With r²SCAN+rVV10, we obtain for Rb3ZrS3 [C2/m] an electron mass (at 9° from [10−1]) of 0.60 m_e, an electron mass (along b) of 0.71 m_e and an electron mass (at 2° from [101]) of 1.1 m_e.